We ran HSE06 + SOC on conduction-band electrons in tetragonal Zn<sub>2</sub>GeSiN<sub>4</sub> (I-4) and found that its peak τ-scaled power factor σS²/τ at 300 K is 2.2 ×10¹⁰ W/(m K² s), its peak τ-scaled power factor σS²/τ at 600 K is 6.0 ×10¹⁰ W/(m K² s) and its peak τ-scaled power factor σS²/τ at 900 K is 11 ×10¹⁰ W/(m K² s).
When conduction-band electrons in monoclinic Ta<sub>3</sub>O<sub>6</sub>N (Cm) is calculated with r2SCAN + SOC, the Seebeck coefficient (1e+18 cm⁻³ doping, 900 K) is -632 μV/K, the Seebeck coefficient (1e+19 cm⁻³ doping, 900 K) is -433 μV/K, the Seebeck coefficient (1e+20 cm⁻³ doping, 900 K) is -237 μV/K and the Seebeck coefficient (1e+21 cm⁻³ doping, 900 K) is -61 μV/K.